Computed values

With DFT (r2SCAN), we obtain for PrIrSb (Pnma, orthorhombic) a hyperbolic bandwidth of 0.00 eV, a CIE 1976 a,b chroma of 3, a color coordinate L* of 69.8, an a* (+ red, − green) of 3, a CIE 1976 colour parameter b* of -1 and a smallest principal plasma frequency ħω_p of 2.69 eV. With DFT (r2SCAN), we obtain for Nb₆Si₅ (Ibam, orthorhombic) a hyperbolic bandwidth of 0.00 eV, a CIE 1976 a,b chroma of 1, a color coordinate L* of 76, an a* (+ red, − green) of -1, a CIE 1976 colour parameter b* of -1 and a smallest principal plasma frequency ħω_p of 2.00 eV. With DFT (r2SCAN), we obtain for Mn2Pd5Zn (Pbam) a hyperbolic bandwidth of 0.00 eV, a CIE 1976 a,b chroma of 3, a color coordinate L* of 81.5, an a* (+ red, − green) of -3, a CIE 1976 colour parameter b* of -1 and a smallest principal plasma frequency ħω_p of 4.34 eV. With DFT (r2SCAN), we obtain for ThOs2Ge2 (I4/mmm) a hyperbolic bandwidth of 0.00 eV, a CIE 1976 a,b chroma of 4, a color coordinate L* of 70, an a* (+ red, − green) of -2, a CIE 1976 colour parameter b* of -4 and a smallest principal plasma frequency ħω_p of 3.31 eV. Calculations on TbZnSn2 (P4/nmm) with DFT (r2SCAN) yield a hyperbolic bandwidth of 0.00 eV, a CIE 1976 a,b chroma of 3, a color coordinate L* of 79.3, an a* (+ red, − green) of 0.00, a CIE 1976 colour parameter b* of -3 and a smallest principal plasma frequency ħω_p of 3.86 eV. Calculations on HgGe₂Sb₂ (R3̄m, rhombohedral) with r2SCAN+rVV10 yield a hyperbolic bandwidth of 0.00 eV, a CIE 1976 a,b chroma of 6, a color coordinate L* of 88, an a* (+ red, − green) of -6, a CIE 1976 colour parameter b* of -1 and a smallest principal plasma frequency ħω_p of 5.49 eV. Calculations on Nb₄NiGe (P4/mcc, tetragonal) with r2SCAN+rVV10 yield a hyperbolic bandwidth of 0.00 eV, a CIE 1976 a,b chroma of 4, a color coordinate L* of 81, an a* (+ red, − green) of 0.00, a CIE 1976 colour parameter b* of 4 and a smallest principal plasma frequency ħω_p of 2.11 eV. Calculations on Ba₂Sn₂Bi (Immm, orthorhombic) with r2SCAN+rVV10 yield a hyperbolic bandwidth of 0.06 eV, a CIE 1976 a,b chroma of 6, a color coordinate L* of 77, an a* (+ red, − green) of -1, a CIE 1976 colour parameter b* of 6 and a smallest principal plasma frequency ħω_p of 1.44 eV. Calculations on YNiIr₂Si₂ (Imma, orthorhombic) with DFT (r2SCAN) yield a hyperbolic bandwidth of 0.00 eV, a CIE 1976 a,b chroma of 5, a color coordinate L* of 75, an a* (+ red, − green) of 3, a CIE 1976 colour parameter b* of 3 and a smallest principal plasma frequency ħω_p of 2.75 eV. Calculations on MnVS₃ (R3̄, rhombohedral) with DFT (r2SCAN) yield a hyperbolic bandwidth of 0.00 eV, a CIE 1976 a,b chroma of 9, a color coordinate L* of 61, an a* (+ red, − green) of -4, a CIE 1976 colour parameter b* of -9 and a smallest principal plasma frequency ħω_p of 1.24 eV. Calculations on CaNi₄O₆ (Cmcm, orthorhombic) with DFT (r2SCAN) yield a hyperbolic bandwidth of 0.00 eV, a CIE 1976 a,b chroma of 6, a color coordinate L* of 60, an a* (+ red, − green) of -1, a CIE 1976 colour parameter b* of -6 and a solar absorptance of a flat surface of 70 %. Calculations on Ag₅Si₂ (Cmcm, orthorhombic) with DFT (r2SCAN) yield a hyperbolic bandwidth of 0.00 eV, a CIE 1976 a,b chroma of 9, a color coordinate L* of 86, an a* (+ red, − green) of 3, a CIE 1976 colour parameter b* of 8 and a smallest principal plasma frequency ħω_p of 4.82 eV. Calculations on VMoAs₂ (Pmc2₁, orthorhombic) with DFT (r2SCAN) yield a hyperbolic bandwidth of 0.00 eV, a CIE 1976 a,b chroma of 5, a color coordinate L* of 74.5, an a* (+ red, − green) of 3, a CIE 1976 colour parameter b* of 4 and a smallest principal plasma frequency ħω_p of 0.94 eV. With DFT (r2SCAN), we obtain for CsCl-type nickel monosilicide a hyperbolic bandwidth of 0.00 eV, a CIE 1976 a,b chroma of 17, a color coordinate L* of 85.1, an a* (+ red, − green) of -2, a CIE 1976 colour parameter b* of 17 and a smallest principal plasma frequency ħω_p of 5.88 eV. With DFT (r2SCAN), we obtain for CuPt-ordered In2SbAs (R3m) a hyperbolic bandwidth of 0.00 eV, a CIE 1976 a,b chroma of 4, a color coordinate L* of 68.7, an a* (+ red, − green) of 3, a CIE 1976 colour parameter b* of 3 and a solar absorptance of a flat surface of 62 %. Calculations on LaFe₂Ge₂ (I4/mmm, tetragonal) with DFT (r2SCAN) yield a hyperbolic bandwidth of 0.00 eV, a CIE 1976 a,b chroma of 4, a color coordinate L* of 73, an a* (+ red, − green) of 0.00, a CIE 1976 colour parameter b* of 4 and a smallest principal plasma frequency ħω_p of 3.49 eV. With DFT (r2SCAN), we obtain for TaAu4 (I4/mmm) a hyperbolic bandwidth of 0.00 eV, a CIE 1976 a,b chroma of 18, a color coordinate L* of 81.4, an a* (+ red, − green) of 3, a CIE 1976 colour parameter b* of 17 and a smallest principal plasma frequency ħω_p of 5.50 eV. With DFT (r2SCAN), we obtain for Fe₂Co₃Si (P3̄m1, trigonal) a hyperbolic bandwidth of 0.00 eV, a CIE 1976 a,b chroma of 4, a color coordinate L* of 78, an a* (+ red, − green) of 4, a CIE 1976 colour parameter b* of 2 and a smallest principal plasma frequency ħω_p of 5.69 eV. With r2SCAN+rVV10, we obtain for pyrite-type rhodium ditelluride a hyperbolic bandwidth of 0.00 eV, a CIE 1976 a,b chroma of 2, a color coordinate L* of 75, an a* (+ red, − green) of 0.00, a CIE 1976 colour parameter b* of -2 and a smallest principal plasma frequency ħω_p of 4.01 eV. Calculations on Mn₅SiB₂ (I4/mcm, tetragonal) with DFT (r2SCAN) yield a hyperbolic bandwidth of 0.00 eV, a CIE 1976 a,b chroma of 7, a color coordinate L* of 79.5, an a* (+ red, − green) of 0.00, a CIE 1976 colour parameter b* of 7 and a second-largest principal plasma energy ħω_p as a fraction of the largest of 0.86. Calculations on ScPtSn (P6̄2c, hexagonal) with DFT (r2SCAN) yield a hyperbolic bandwidth of 0.00 eV, a CIE 1976 a,b chroma of 1, a color coordinate L* of 77, an a* (+ red, − green) of -1, a CIE 1976 colour parameter b* of 0.0 and a smallest principal plasma frequency ħω_p of 1.33 eV. Calculations on BaSnSb₂ (I4/mcm, tetragonal) with r2SCAN+rVV10 yield a hyperbolic bandwidth of 0.00 eV, a CIE 1976 a,b chroma of 2, a color coordinate L* of 73, an a* (+ red, − green) of 2, a CIE 1976 colour parameter b* of -1 and a smallest principal plasma frequency ħω_p of 1.44 eV. Calculations on Y₃Ni₂Cu₉ (Immm, orthorhombic) with DFT (r2SCAN) yield a hyperbolic bandwidth of 0.00 eV, a CIE 1976 a,b chroma of 5, a color coordinate L* of 81.2, an a* (+ red, − green) of 3, a CIE 1976 colour parameter b* of 4 and a smallest principal plasma frequency ħω_p of 2.97 eV. Calculations on Ta₃SiN₄ (Pm3̄m, cubic) with DFT (r2SCAN) yield a hyperbolic bandwidth of 0.00 eV, a CIE 1976 a,b chroma of 6, a color coordinate L* of 87, an a* (+ red, − green) of 1, a CIE 1976 colour parameter b* of 6 and a smallest principal plasma frequency ħω_p of 8.97 eV. With r2SCAN+rVV10, we obtain for Ga₄BiSb₃ (P4̄3m, cubic) a hyperbolic bandwidth of 0.00 eV, a CIE 1976 a,b chroma of 3, a color coordinate L* of 71, an a* (+ red, − green) of 2, a CIE 1976 colour parameter b* of 3 and a solar absorptance of a flat surface of 56 %. Calculations on Pd₄Se (P4̄2₁c, tetragonal) with r2SCAN+rVV10 yield a hyperbolic bandwidth of 0.00 eV, a CIE 1976 a,b chroma of 5, a color coordinate L* of 76, an a* (+ red, − green) of 3, a CIE 1976 colour parameter b* of 3 and a smallest principal plasma frequency ħω_p of 2.33 eV. With DFT (r2SCAN), we obtain for RuNbO₄ (Cmmm, orthorhombic) a hyperbolic bandwidth of 0.00 eV, a CIE 1976 a,b chroma of 5, a color coordinate L* of 57, an a* (+ red, − green) of -1, a CIE 1976 colour parameter b* of 5 and a smallest principal plasma frequency ħω_p of 2.37 eV. With DFT (r2SCAN), we obtain for Y4Zn2O (C2/m) a hyperbolic bandwidth of 0.09 eV, a CIE 1976 a,b chroma of 4, a color coordinate L* of 75.1, an a* (+ red, − green) of 1, a CIE 1976 colour parameter b* of 4 and a smallest principal plasma frequency ħω_p of 1.45 eV. Calculations on Zr₅Al₃ (I4/mcm, tetragonal) with DFT (r2SCAN) yield a hyperbolic bandwidth of 0.00 eV, a CIE 1976 a,b chroma of 2, a color coordinate L* of 79, an a* (+ red, − green) of 1, a CIE 1976 colour parameter b* of 2 and a smallest principal plasma frequency ħω_p of 1.75 eV. With r2SCAN+rVV10, we obtain for Ba₁₂Ga₃O₄ (Im3̄, cubic) a hyperbolic bandwidth of 0.00 eV, a CIE 1976 a,b chroma of 2, a color coordinate L* of 69, an a* (+ red, − green) of 1, a CIE 1976 colour parameter b* of -2 and a smallest principal plasma frequency ħω_p of 1.70 eV. Calculations on Hf₆Cu₇Zn₁₆ (Fm3̄m, cubic) with DFT (r2SCAN) yield a hyperbolic bandwidth of 0.00 eV, a CIE 1976 a,b chroma of 1, a color coordinate L* of 80, an a* (+ red, − green) of 1, a CIE 1976 colour parameter b* of 0.0 and a smallest principal plasma frequency ħω_p of 2.56 eV. With DFT (r2SCAN), we obtain for CuCrVS₄ (Imma, orthorhombic) a hyperbolic bandwidth of 0.00 eV, a CIE 1976 a,b chroma of 5, a color coordinate L* of 63, an a* (+ red, − green) of -2, a CIE 1976 colour parameter b* of -4 and a smallest principal plasma frequency ħω_p of 1.32 eV.